Calculated properties

When the V_Se^{0} defect (site 2 of 2) in Pb4SSe2Te (space group Pmm2, no. 25) (32-atom supercell, elemental reference states) is calculated with PET-OMat-S (machine-learned potential), the formation enthalpy is 2.14 eV.

When the (11-20) surface of TiNbCN (space group P3m1) (8.9 Å film) is calculated with GGA-PBE, the ionization potential (IP) is 3.58 eV.